Ag2 F3 N3 Nb2 (C2) by PBEsol => average electron effective mass 1.69 m_e
Bi3 Pd6 Sb1 Se4 (Cm) by RPBE => average DOS within approximately ±0.4 eV of the Fermi level 0.357 states/eV per atom, energy of mixing ΔE$_{mix}$ (reference states: Pd$_3$Bi$_2$Se$_2$ and Pd$_3$Sb$_2$Se$_2$, both in space group C2/m) -5.768 meV/atom